Pt4In, (100) film, about 9 Å thick ({310} on the underlying cubic axes), with Pd for the outermost Pt / HSE06 / near-Fermi-level density of states (DOS, window half-width ≈ 0.2 eV) 0.467 states/eV per atom
LaIrAl [Pnma], (010) surface, 4.2 Å film / HSE06 (remark: doubtful: it includes the strain energy of another functional's geometry) / specific surface energy 0.95 J m-2
Ba4PtO6 [#167], point defect Nb_Pt, 1 out of 4 / r2SCAN (remark: doubtful) / substitutional energy -5.93 eV
CdZn4Te5 [#82], (100) surface plane, 19.4 Å thick film / HSE06 / calculated minimum direct band gap 1.909 eV
Ti3Pd4In2 [#164] / PBEsol+DMFT / maximum long-time d-shell magnetic moment in the paramagnetic phase 0.381 Bohr magnetons / largest instantaneous d-electron local moment 1.694 Bohr magnetons / quasiparticle mass renormalization 1.284
CrB-type titanium monoboride, (100) surface plane, 8.1 Å thick film / r2SCAN / specific surface energy 3.39 J m-2
TaV3Pt8Ni4 [#23] / r2SCAN+rVV10 / net magnetic moment μ 0.12 μB per atom
chalcopyrite ZnSnP2 [I-42d], Bi substituting for P, 12.5% Bi / DD-RSH-CAM / calculated widest band gap in the vicinity of the Fermi level 0.810 eV / calculated energy of the lowest unoccupied state relative to the highest occupied state 0.810 eV; vs experiment: undoped ZnSnP2 (I-42d): band gap = 1.66 eV
WCo2Pt [I-4m2], (100) surface, 5.5 Å film / r2SCAN+rVV10 (remark: doubtful: it includes the strain energy of another functional's geometry) / specific surface energy 3.29 J m-2
Ti3NbC2N2 [#6], point defect Sb_Nb (next to 4 C and 2 N), 1 out of 4 / PBEsol / near-Fermi-level density of states (DOS, window half-width ≈ 0.4 eV) 0.360 states/eV per atom
InGa6As7 [#8], point defect Te_As (site 5 of 7), 1 out of 21 / PBEsol / calculated energy of the lowest unoccupied state relative to the highest occupied state 0.000 eV
Y2SiS [#141] / r2SCAN / ΔEf -1.65 eV atom⁻¹
MgPt5Ag2 [#12], point defect O_i (q = 0), 32-atom simulation cell / r2SCAN / displacement d_max of the most displaced host atom 0.224 Å
TaNb6MoC4 [#156], point defect N_i (q = 0), 48-atom supercell, referenced to the pure elements / HSE06 (remark: doubtful: it includes the strain energy of another functional's geometry) / formation energy E_f -2.09 eV
BaPt2P2 [#139], point defect P_Pt (q = 0), 25-atom supercell, referenced to the pure elements / r2SCAN+SOC / formation energy E_f 0.42 eV
hexagonal InGaO3, point defect Ca_In, 1 out of 6 / PBEsol / substitutional energy -0.99 eV